Task: estimate the r2SCAN with HSE06 band edges result for Sc on InGaP2(001) (remark: this method failed a lab check: a barrier's change between two contacts on one III–V crystal; this method failed a lab check: a barrier's change between two nitrides or other such compounds on Si or Ge).
Answer: electron barrier 0.60 eV and hole barrier 1.13 eV

Q: What does r2SCAN+rVV10 with HSE06 band edges give for monolayer ZrS₂/Sn(101) (remark: this method failed a lab check: a barrier's change between two contacts, against spectra)?
A: The electron barrier is 0.32 eV and the hole barrier is 1.666 eV.

Q: What does r2SCAN with HSE06 band edges give for the InGaAs₂(001)/Dy interface (remark: this method failed a lab check: a barrier's change between two contacts on one III–V crystal; this method failed a lab check: a barrier's change between two nitrides or other such compounds on Si or Ge; 4f levels left out)?
A: The electron barrier is -0.23 eV and the hole barrier is 0.75 eV.

Q: What does r2SCAN+rVV10 with HSE06 band edges give for monolayer arsenene/Ta₂Se (remark: this method failed a lab check: a barrier's change between two contacts, against spectra)?
A: The electron barrier is 0.462 eV and the hole barrier is 1.643 eV.

Q: What does r2SCAN with HSE06 band edges give for the GaP(100)/ScNi₂ interface (remark: this method failed its lab check)?
A: The electron barrier is 1.02 eV and the hole barrier is 1.22 eV.

Task: estimate the r2SCAN with HSE06 band edges result for the InP(100)/RhTe₂ interface (remark: this method failed its lab check).
Answer: electron barrier 0.53 eV and hole barrier 0.80 eV

Task: estimate the r2SCAN with HSE06 band edges result for the InGaP₂(001)/NiSb₂ interface (remark: this method failed its lab check).
Answer: electron barrier 1.04 eV and hole barrier 0.70 eV

Task: estimate the r2SCAN with hybrid band edges result for a-Si₀.₆Sr₀.₄O₀.₉₇N₀.₄₂ in contact with InGaSb₂ (remark: a learned potential made the glass; this method failed its lab check).
Answer: electron barrier 3.339 eV and hole barrier 2.367 eV

Q: What does r2SCAN+rVV10 with HSE06 band edges give for Fm-3m Ag(100) on P42/mnm GeO2(100) (remark: this method failed a lab check: a barrier's change between two metals on one substrate)?
A: The electron barrier is -0.37 eV and the hole barrier is 4.12 eV.

Task: estimate the r2SCAN+rVV10 with HSE06 band edges result for the Ti₅Al₂C₃(0001) [R3̄m]/SrS(100) [Fm3̄m] contact (remark: this method failed a lab check: a barrier's change between two metals on one substrate).
Answer: electron barrier 0.05 eV and hole barrier 3.37 eV

Task: estimate the r2SCAN with HSE06 band edges result for the 4H-SiC(0001)/Cr interface (remark: this method failed its lab check).
Answer: electron barrier 1.50 eV and hole barrier 1.63 eV
Measurements on Cr on SiC (6H) find a Schottky barrier for electrons of 1.15 eV (ex-situ measurement).

Task: estimate the r2SCAN+rVV10 with HSE06 band edges result for the HoAs(100) [Fm3̄m]/Zn₂SnO₄(010) [Imma] [spinel (110)] contact (remark: this method failed a lab check: a barrier's change between two metals on one substrate; 4f levels left out).
Answer: electron barrier 0.00 eV and hole barrier 2.82 eV